First-principles data

HoTl(110)/Y2SiO5(20-1) by r2SCAN+rVV10 -> minimum interfacial distance 2.17 Å, interfacial dipole 1.59 eV
Au on InAs(110) by r²SCAN -> interfacial energy 0.50 J m⁻²
IrGe on GaN(0001) by r²SCAN -> interfacial energy 1.56 J m⁻²
Hf2S(0001)/Y2O3(110) contact by r2SCAN+rVV10 with HSE06 band edges (remark: this method failed a lab check: a barrier's change between two metals on one substrate) -> n-type SBH 0.88 eV, p-type SBH 4.80 eV
fluorine interstitial defect at the junction of C49-TiSi2(131) with silicon (111), 1.3×10¹⁴ atoms/cm² by HSE (remark: another sort of site lies lower; a lone dopant may differ; an idealized interface; the same calculation in r2SCAN failed its lab check) -> n-type SBH 0.72 eV, Schottky barrier height to p-type material, φBp 0.43 eV
P63/mmc Hf(0001) on F-43m GaP(110) by r2SCAN+rVV10 with HSE06 band edges (remark: this method failed a lab check: a barrier's change between two metals on one substrate) -> n-type SBH 1.08 eV, p-type SBH 1.13 eV
amorphous-SiO2/mostly crystalline HfO2 interface with an oxide layer of Zr and Dy in a 75:25 ratio by r²SCAN (remark: a learned potential made the glass) -> Vt shift -0.199 V, thickness added by the inserted layer 2.628 Å, excess energy per cation over the crystalline oxide 0.286 eV
I4/mmm Tb2O2Te(103) on F-43m BeTe(110) by r2SCAN+rVV10 -> interfacial work of separation 0.67 J m⁻², minimum interfacial distance 1.55 Å, interfacial dipole -1.11 eV
Ta5Ge3(101)/trigonal SiO2(10-10) contact by r2SCAN+rVV10 with HSE06 band edges (remark: this method failed a lab check: a barrier's change between two metals on one substrate) -> n-type SBH 3.38 eV, p-type SBH 4.48 eV
Pt(111)/1L-BiOI contact by r2SCAN+rVV10 with HSE06 band edges (remark: this method failed a lab check: a barrier's change between two contacts, against spectra) -> p-type SBH 2.162 eV
SrHfO3–Sr0.5Pb0.5Sn0.5Ti0.5O3 heterointerface, pseudomorphic on Sr0.5Pb0.5Sn0.5Ti0.5O3(001) by a dielectric-dependent hybrid + spin-orbit coupling -> band offset VBM(SrHfO3) − VBM(Sr0.5Pb0.5Sn0.5Ti0.5O3) -1.123 eV, calculated band gap of SrHfO3 6.313 eV, calculated band gap of Sr0.5Pb0.5Sn0.5Ti0.5O3 3.817 eV
BaHfN2(001) deposited on Ba2CaWO6(001) by r2SCAN+rVV10 with HSE06 band edges -> band offset VBM(BaHfN2) − VBM(Ba2CaWO6) 1.71 eV, band offset CBM(BaHfN2) − CBM(Ba2CaWO6) -0.39 eV